First-principles data

formula  system  method  remark  spacing between the facing atomic planes of layers 1 and 2 (from the bottom) [Å]  spacing between the facing atomic planes of layers 2 and 3 (from the bottom) [Å]
a stack of MoSe2, WSe2 and WSe2 (bottom to top) in AbA BcB CbC stacking  sites lettered from the bottom, anions in capitals, strained to a common lattice  rev-vdW-DF2  not checked against measurements  3.171  3.175